crystal; theory; remark; ΔEf vs. Al(s) and HCl(g) [eV]
AlHCl adsorbed on Ru(0001); r2SCAN+rVV10//rev-vdW-DF2; the same calculation in rev-vdW-DF2 missed its lab check; -3.48